First-principles data

| crystal | symmetry | method | volume [Å³/atom] |
|---|---|---|---|
| ZrZnIn | Cmmm | DFT-r2SCAN | 20 |
| Sr2CaTe3 | Immm | r²SCAN+rVV10 | 35 |
| CsNpV2O8 | #12 | r²SCAN+U | 20 |
| Fr3KTe2O8 | #164 | DFT-r2SCAN | 23 |
| C12H18N2O2 | #15 | r²SCAN+rVV10 | 8 |
| Sc2HfPd | #123 | DFT-r2SCAN | 20 |
| Sc8Hf2Zr | #12 | DFT-r2SCAN | 24 |
| LaNi2GaN | #63 | DFT-r2SCAN | 15 |